crystal & system & theory & remark & result \\
\hline
α-cristobalite SiO$_{2}$(101) surface with 4.9 single silanol groups per nm² & band of the La-O stretch of O bonded to Hf and La (mixed with the skeletal bend at Hf bonded to three N and O; 2 modes per cell) at the reacting site after the step La-O-H* + Hf(NMe2)4 → La-O-Hf(NMe2)3* + HNMe2 (earlier: LaCp3 binds at O-H and loses Cp as CpH, then H2O replaces the grafted group's Cp with OH, releasing CpH (twice)), simulation cell of 1.6 nm² & r2SCAN+rVV10 & not checked against measurements; other bonds also changed, which the equation doesn't show; the product may have lower forms; less sure, as it couples to atoms that were held & integrated IR absorption intensity per cell, polarised along the surface normal 14 km/mol \\
hydroxylated m-HfO$_{2}$($\bar{1}$11) with 2.3 terminal and 2.3 bridging OH groups per nm² & band of the O-H stretch of weakly hydrogen-bonded OH bonded to Hf (2 modes per cell) at the reacting site after the step Mo(CO)6 → Mo(CO)5* + CO, simulation cell of 1.3 nm² & r2SCAN+rVV10 & not checked against measurements; the product may have lower forms & integrated IR absorption intensity per cell, polarised along the surface normal 17 km/mol \\
adsorbate-free Ru(0001) & band of the up-and-down vibration of H bonded to three Ru (one mode per cell) at the reacting site after the step OMe* → H2C=O* + H* (earlier: OMe is adsorbed alone), simulation cell of 1.0 nm² & r2SCAN+rVV10 & not checked against measurements; the product may have lower forms & integrated IR absorption intensity per cell, polarised along the surface normal 0.1 km/mol \\
amorphous InGaZnO4 with 6.9 OH per nm² & band of the bend of OH bonded to Ga and In (the higher in wavenumber of 2 such; one mode per cell) at the reacting site before the step O-H* + Si(OEt)4 → O-Si(OEt)3* + EtOH, 1.2 nm² cell & DFT-PBEsol & not checked against measurements; one small patch, and a learned potential made the glass; rough, from few k-points & in-plane IR intensity per cell (x + y) 140 km/mol \\
clean Si(001)-2×1 & band of the Ge-H stretch of GeH bonded to three Si (one mode per cell) at the reacting site after the step NH3(g) → NH2* + H* (at neighbouring atoms of two dimers in one row (bare Ge and bare Ge)), 2.4 nm² cell & r2SCAN+rVV10 & not checked against measurements; the product may have lower forms & integrated IR absorption intensity per cell, polarised along the surface normal 15 km/mol \\
NH$_{2}$/NH-terminated β-Si$_{3}$N$_{4}$(0001) (6.0 NH$_{2}$ nm⁻², 6.0 NH nm⁻²) & band of the Si-N stretch of NH2 bonded to Si (mixed with the motion of the slab's own bonds; 5 modes per cell) at the reacting site before the step N-H* + Hf(NMe2)4 → N-Hf(NMe2)3* + HNMe2, simulation cell of 1.5 nm² & r2SCAN+rVV10 & not checked against measurements & integrated IR absorption intensity per cell, polarised along the surface normal 110 km/mol \\
adsorbate-free Ge(100) with tilted dimers in a p(2×2) arrangement & band of the Mo-O stretch of O bonded to Mo (one mode per cell) at the reacting site before the step MoO2Cl* → MoO2* + Cl* (earlier: MoO2Cl2 dissociates at its bond to Cl), simulation cell of 1.3 nm² & r2SCAN+rVV10 & not checked against measurements & integrated IR absorption intensity per cell, polarised along the surface normal 0.7 km/mol \\
hydroxylated α-Al2O3(0001), with 15.3 bridging OH per nm² & band of the O-H stretch of OH bonded to two Al (the lower in wavenumber of 2 such; 2 modes per cell) at the reacting site before the step O-H* + HfBr4 → O-HfBr3* + HBr, 1.4 nm² cell & DFT-PBEsol & not checked against measurements; rough, from few k-points & in-plane IR intensity per cell (x + y) 53 km/mol \\